We ran PBEsol + Landauer transport on the (211) twin boundary in MnP-type NiSi (remark: the same calculation in r2SCAN missed its lab check on pure metals' clean boundaries) and found that its areal resistance is 1.44 fΩ m², its mean electron reflection probability is 47.7 % and its G/A (Landauer) is 0.3313 ×10¹⁵ S/m².
When free-standing 2H-WSe2 monolayer with an adsorbed Ti atom is calculated with r²SCAN+rVV10 (remark: the same atoms are lower as another defect; not checked against measurements), the neutral defect formation energy (hcp titanium reference) is 3.32 eV.
When the reaction O-H* + BuCHCH2 → O-(BuCHCH2·H)* (BuCHCH2 = 1-hexene) on a-Al2O3 with an OH site density of 7.2 sites/nm² (1.11 nm² cell) is calculated with HSE06-D3(BJ)//r²SCAN+rVV10 (remark: not checked against measurements; one patch of a glass that a learned potential made; the slab has a lower form), the reaction energy with the products still adsorbed, referenced to the separated reactants is -1.06 eV.
When pseudomorphic Al on Pt(100) is calculated with r²SCAN+rVV10 (remark: this method missed its lab check on wetting), the layer 1 addition energy per atom, relative to the equilibrium bulk metal (negative: wets) is -1.48 eV, the differential formation energy per atom of monolayer 2 (reference: unstrained bulk metal) is -0.30 eV, the differential formation energy per atom of monolayer 3 (reference: unstrained bulk metal) is -0.01 eV, the formation energy of the first monolayer per unit area, from the bulk metal and the bare substrate is -3.07 J/m², the binding energy per atom of the first monolayer relative to free atoms (positive = bound) is 5.22 eV and the energy cost per atom of placing the first monolayer in the second layer, with the substrate's top layer above it is -1.44 eV.